According to DFT-PBEsol, Ni60Al15O25 with an amorphous structure (melt-quench structure, spins initialised parallel) (remark: its elements have begun to separate, so it may depend on the cell's size; a learned potential made the glass) has a gravimetric density of 6.48 g/cm3.